{"formula": "Ca2GdO3", "sg": "P-3m1, No. 164", "xc": "r2SCAN", "Gd quadrupolar coupling magnitude [MHz]": 109, "highest zero-field quadrupole resonance frequency of the Gd nuclei [MHz]": 54.8}
{"formula": "HgCd2SeS2", "sg": "Cmc21", "xc": "r2SCAN+rVV10", "S quadrupolar coupling magnitude [MHz]": 4.17, "highest zero-field quadrupole resonance frequency of the S nuclei [MHz]": 2.10}
{"formula": "C20H16Cl2N2O4Zn2", "sg": "P-1, No. 2", "xc": "r2SCAN+rVV10", "Zn quadrupolar coupling magnitude [MHz]": 11.8, "highest zero-field quadrupole resonance frequency of the Zn nuclei [MHz]": 3.50, "Vzz(Cl) [×10²¹ V/m²]": 11.5, "asymmetry parameter η of the Cl EFG tensor": 0.07, "Cl quadrupolar coupling magnitude [MHz]": 22.7, "highest zero-field quadrupole resonance frequency of the Cl nuclei [MHz]": 11.3}
{"formula": "Sc2PtIn", "sg": "P4/mmm", "xc": "r2SCAN", "In quadrupolar coupling magnitude [MHz]": 113, "highest zero-field quadrupole resonance frequency of the In nuclei [MHz]": 18.9}
{"formula": "LiCaAlSi2", "sg": "I-4m2, No. 119", "xc": "r2SCAN", "Ca quadrupolar coupling magnitude [MHz]": 1.10, "highest zero-field quadrupole resonance frequency of the Ca nuclei [MHz]": 0.236, "Vzz(Al) [×10²¹ V/m²]": -0.41, "asymmetry parameter η of the Al EFG tensor": 0.00, "Al quadrupolar coupling magnitude [MHz]": 1.44, "highest zero-field quadrupole resonance frequency of the Al nuclei [MHz]": 0.433}
{"formula": "Pd2VAl", "sg": "P4/mmm, No. 123", "xc": "r2SCAN", "V quadrupolar coupling magnitude [MHz]": 2.50, "highest zero-field quadrupole resonance frequency of the V nuclei [MHz]": 0.536, "Vzz(Al) [×10²¹ V/m²]": -0.23, "asymmetry parameter η of the Al EFG tensor": 0.00, "Al quadrupolar coupling magnitude [MHz]": 0.826, "highest zero-field quadrupole resonance frequency of the Al nuclei [MHz]": 0.248}
{"formula": "CrAlB4", "sg": "Immm, No. 71", "xc": "r2SCAN", "Al quadrupolar coupling magnitude [MHz]": 1.82, "highest zero-field quadrupole resonance frequency of the Al nuclei [MHz]": 0.547, "Vzz(B) [×10²¹ V/m²]": 1.01, "asymmetry parameter η of the B EFG tensor": 0.06, "B quadrupolar coupling magnitude [MHz]": 0.992, "highest zero-field quadrupole resonance frequency of the B nuclei [MHz]": 0.496}
{"formula": "Mg2Ir5GaB2", "sg": "P4/mbm", "xc": "r2SCAN", "Ga quadrupolar coupling magnitude [MHz]": 19.1, "highest zero-field quadrupole resonance frequency of the Ga nuclei [MHz]": 9.56, "Vzz(B) [×10²¹ V/m²]": 0.30, "asymmetry parameter η of the B EFG tensor": 0.18, "B quadrupolar coupling magnitude [MHz]": 0.294, "highest zero-field quadrupole resonance frequency of the B nuclei [MHz]": 0.148}
{"formula": "La2CuGaSe5", "sg": "Cmc2_1, No. 36", "xc": "r2SCAN+rVV10", "Ga quadrupolar coupling magnitude [MHz]": 10.9, "highest zero-field quadrupole resonance frequency of the Ga nuclei [MHz]": 6.19}
{"formula": "ZrPdCu2", "sg": "Pmmn, No. 59", "xc": "r2SCAN", "Pd quadrupolar coupling magnitude [MHz]": 189, "highest zero-field quadrupole resonance frequency of the Pd nuclei [MHz]": 53.8, "Vzz(Cu) [×10²¹ V/m²]": 1.57, "asymmetry parameter η of the Cu EFG tensor": 0.11, "Cu quadrupolar coupling magnitude [MHz]": 8.35, "highest zero-field quadrupole resonance frequency of the Cu nuclei [MHz]": 4.18}
{"formula": "CsTiSnBr6", "sg": "C2, No. 5", "xc": "r2SCAN+U+rVV10", "Ti quadrupolar coupling magnitude [MHz]": 39.8, "highest zero-field quadrupole resonance frequency of the Ti nuclei [MHz]": 8.53, "Vzz(Sn) [×10²¹ V/m²]": -4.19, "asymmetry parameter η of the Sn EFG tensor": 0.96}
{"formula": "Au6Zn2In", "sg": "C2/m, No. 12", "xc": "r2SCAN", "In quadrupolar coupling magnitude [MHz]": 226, "highest zero-field quadrupole resonance frequency of the In nuclei [MHz]": 37.4}
{"formula": "CuRu2O6", "sg": "P4_2/mnm, No. 136", "xc": "r2SCAN+U", "Ru quadrupolar coupling magnitude [MHz]": 84.7, "highest zero-field quadrupole resonance frequency of the Ru nuclei [MHz]": 24.1}
{"formula": "KBi3O4Cl2", "sg": "Cmcm, No. 63", "xc": "r2SCAN", "O quadrupolar coupling magnitude [MHz]": 4.46, "highest zero-field quadrupole resonance frequency of the O nuclei [MHz]": 1.32}
{"formula": "Na2UI6", "sg": "R-3, No. 148", "xc": "r2SCAN+rVV10", "I quadrupolar coupling magnitude [MHz]": 175, "highest zero-field quadrupole resonance frequency of the I nuclei [MHz]": 52.5}
{"formula": "ordered In0.5Al0.5F3", "sg": "R-3, No. 148", "xc": "r2SCAN", "Al quadrupolar coupling magnitude [MHz]": 0.435, "highest zero-field quadrupole resonance frequency of the Al nuclei [MHz]": 0.131, "Vzz(F) [×10²¹ V/m²]": 11.7, "asymmetry parameter η of the F EFG tensor": 0.23}